Computed values

Q: What does PET-OMAD-S (machine-learned potential) give for Sc₄Sb₃Se in Cmmm, orthorhombic (+1% equibiaxial strain in (001))?
A: The V/N is 23.5 Å³/atom.

Task: estimate the PBEsol result for In₃Al₂GaN₅As in Cm, monoclinic.
Answer: V/N 14.6 Å³/atom